DFT results

A sheet of InGaSSe (+0.5% biaxial strain in its plane) was studied in PBE, where its calculated band-gap energy equals 1.35 eV.
Within r2SCAN, NiPd in R-3m, no. 166 (with the lattice vectors of NiCu) is found to have a calculated band-gap energy of 0.00 eV.